DFT results

When Mo(CO)6 adsorbed on clean (010) surface of orthorhombic NiSi (Pnma, b < a and b < c) (cell footprint 1.13 nm²) is calculated with transition-state theory on rev-vdW-DF2//r2SCAN+rVV10 (remark: not checked against measurements; the slab has a lower form), the Arrhenius activation energy of molecular desorption (250 °C) is 1.03 eV, the log10 of the rate constant of molecular desorption in s⁻¹ (150 °C) is 7.0, the log10 of the rate constant of molecular desorption in s⁻¹ (250 °C) is 9.4, the log10 of the rate constant of molecular desorption in s⁻¹ (350 °C) is 10.9 and the log10 of the rate constant of molecular desorption in s⁻¹ (450 °C) is 12.0.

When the reaction Ru(tmm)(CO)3 → C7H5O3Ru* + H* (by C-H scission; Ru(tmm)(CO)3 = tricarbonyl(trimethylenemethane)ruthenium) at a full inhibitor layer of (3-aminopropyl)triethoxysilane (bound by APTES → SiC9H22NO3* + ½ H2; 1.3 per nm²) on Ru(0001) (clean surface) (cell footprint 1.57 nm²) is calculated with r2SCAN+rVV10 (remark: not checked against measurements), the transition-state energy (relative to the separated reactants) is -0.21 eV, the activation barrier (from the adsorbed state) is 0.40 eV, the shift of the transition-state energy by the inhibitor (inhibited less uninhibited surface, each at its best site) is 3.42 eV and the reaction energy (from the separated reactants to the adsorbed products) is -0.96 eV.

When the reaction Ge-H* + MoF6 → Ge-F* + MoHF5 on Si0.5Ge0.5(100)-(2×1), with one H on each dimer atom (1.22 nm² cell, gas at 10 Pa) is calculated with transition-state theory on optB88-vdW//r2SCAN+rVV10 (remark: r2SCAN+rVV10 missed its lab check on sticking probabilities; a higher saddle may lie on the way; an electron probably moves on adsorption; one random arrangement of the alloy; the path was followed in a higher electronic state; with estimated vibrations), the log10 of the net rate per site in s⁻¹, ignoring competing reactions (150 °C) is -5.7, the log10 of the net rate per site in s⁻¹, ignoring competing reactions (250 °C) is -3.7, the log10 of the net rate per site in s⁻¹, ignoring competing reactions (350 °C) is -2.6 and the log10 of the net rate per site in s⁻¹, ignoring competing reactions (450 °C) is -2.1.

When the reaction O-H* + HfCp(OMe)3 → O-Hf(C5H5)(OMe)2* + MeOH (HfCp(OMe)3 = (cyclopentadienyl)trimethoxohafnium) at a full inhibitor layer of aniline (bound by aniline + OH* → C6H6N* + H2O; 4.2 per nm²), less one molecule per cell, on amorphous HfO2 surface bearing 6.7 OH groups per nm² (cell footprint 1.19 nm²) is calculated with r2SCAN+rVV10 (remark: one patch of a glass that a learned potential made), the reacting H-O distance at the transition state (shorter of two) is 1.13 Å, the reacting H-O distance at the transition state (longer of two) is 1.32 Å, the reacting Hf-O distance at the transition state (shorter of two) is 2.15 Å and the reacting Hf-O distance at the transition state (longer of two) is 2.30 Å.

We ran transition-state theory on r2SCAN+rVV10 on the reaction C4H10O3P* + H* → C4H10 + HO3P* at a full inhibitor layer of butylphosphonic acid (bound by BuPO3H2 + OH* → PC4H10O3* + H2O; 1.4 per nm²) on W native oxide, modeled as a-WO3 with 4.1 OH/nm² (cell footprint 1.46 nm²) (remark: this method missed its lab check on layers' densities and losses; a lower path may exist; one patch of a glass that a learned potential made; other bonds change too; with estimated vibrations) and found that its log10 of the net rate per site in s⁻¹, ignoring competing reactions (150 °C) is -19.7, its log10 of the net rate per site in s⁻¹, ignoring competing reactions (250 °C) is -13.4, its log10 of the net rate per site in s⁻¹, ignoring competing reactions (350 °C) is -9.2 and its log10 of the net rate per site in s⁻¹, ignoring competing reactions (450 °C) is -6.1.

When the reaction [C6H5O3P]H* + Ru(EtCp)2 → [C6H5O3P]Ru(EtCp)* + EtCpH (Ru(EtCp)2 = bis(ethylcyclopentadienyl)ruthenium) at a full inhibitor layer of phenylphosphonic acid (bound by PhPO3H2 + OH* → PC6H6O3* + H2O; 3.4 per nm²), less one molecule per cell, on amorphous SiO2 surface bearing 4.1 OH groups per nm² (in-plane cell area 1.45 nm², pressure of the gas 10 Pa) is calculated with transition-state theory on r2SCAN+rVV10 (remark: not checked against measurements; an unconfirmed saddle; one patch of a glass that a learned potential made; the slab has a lower form; with estimated vibrations), the log10 of the prefactor of the reaction from the adsorbed state in s⁻¹ (250 °C) is 11.1 and the log10 of the rate constant of the reaction from the adsorbed state in s⁻¹ (250 °C) is -12.6.

When the reaction MoO2Cl2 → MoO2Cl* + Cl* at a full inhibitor layer of bis(dimethylamino)dimethylsilane (bound by SiMe2(NMe2)2 → SiC4H12N* + C2H6N*; 1.3 per nm²) on bare c-TaN(100) (distorted) (in-plane cell area 1.54 nm², pressure of the gas 10 Pa) is calculated with transition-state theory on r2SCAN+rVV10 (remark: not checked against measurements; from a constrained structure, not a true saddle; the ideal slab's distortion is peculiar to this cell; with estimated vibrations), the log10 of the reverse rate constant in s⁻¹ (400 °C) is 7.9.

When the initial uptake of bis(cyclopentadienyl)nickel with no inhibitor on adsorbate-free TiN(100) versus a-Si3N4 with coverages of 4.3 NH2 nm⁻² and 4.3 NH nm⁻² (10 Pa precursor partial pressure) is calculated with transition-state theory on optB88-vdW//r2SCAN+rVV10 (no better than guessing on published processes) (remark: r2SCAN+rVV10 missed its lab check on sticking probabilities; first steps on ideal surfaces, not a film's selectivity; one patch of a glass that a learned potential made; the slab has a lower form; this approach missed its lab check on selectivity; uptake on Si3N4 may be too low; uptake on TiN(100) may be too high), the log10 of the uptake rate on TiN(100) over that on Si3N4 (150 °C) is 10.1, the log10 of the uptake rate on TiN(100) over that on Si3N4 (250 °C) is 9.4 and the log10 of the uptake rate on TiN(100) over that on Si3N4 (350 °C) is 8.9.